{"compound": "Ti-Mo-Ru compound Ti₂Mo₂Ru", "space_group": "I4/mmm", "system": "(110) surface, 6.5 Å film", "method": "WC", "remark": "doubtful: it includes the strain energy of another functional's geometry", "surface energy γ [J/m2]": 2.9}